DFT results

| crystal | theory | remark | N–H bond distance in the adsorbate [Å] |
|---|---|---|---|
| Hf(NH2)I adsorbed on Hf/N-terminated HfN(100) | rev-vdW-DF2 | the program warned about an electronic state | 1.03 |
| Ta(NH)Cl3/ε-TaN(10-11) (N-terminated surface) | rev-vdW-DF2 | some starts fell apart, so it may be short-lived | 1.03 |